DFT results

Compound, Space group, Case, Theory, Remark, Result
SrAl2Si2, P-3m1, -, DFT-r2SCAN, doubtful: it includes the strain energy of another functional's geometry, formation enthalpy -0.36 eV atom⁻¹
InAlPAs(0 1 0), Cc, film thickness 4.1 Å, DFT-PBEsol, -, E_vac − E_CBM 3.74 eV
InAlTe2, -, atomically thin sheet, optB86b-vdW, doubtful, E_vac − E_CBM 3.66 eV
hexagonal close-packed lutecium(10-10), -, film thickness 15.2 Å, SevenNet-l3i5 (machine-learned potential), -, specific surface energy 0.71 J/m²